First-principles data

formula & symmetry & case & functional & remark & result \\
\hline
Na2Te2O5 & C2/c & C on O's site, site 8f at 0.15 0.5 0.25 & r2SCAN with HSE06 band edges & further charges may be stable & trap level E$_{t}$ − E$_{v}$ (0/-2) 2.66 eV; trap depth E$_{c}$ − E$_{t}$ (0/-2) 1.43 eV \\
CaRhSr$_{3}$ & C222$_{1}$, orthorhombic & - & r2SCAN+rVV10 & - & basal spacing of the crystal 7.29 Å; shortest interlayer contact 4.25 Å \\
AlCrLa$_{3}$S$_{7}$(10$\bar{1}$) surface & P2$_{1}$, monoclinic & outermost layer S, subsurface S and La, from the bulk band edges & DFT-r2SCAN & - & conduction band minimum below the vacuum level 3.90 eV \\
AsCuO$_{3}$ & Pmma, orthorhombic & - & r2SCAN+rVV10 & - & magnetic moment per atom 0.00 μB/atom \\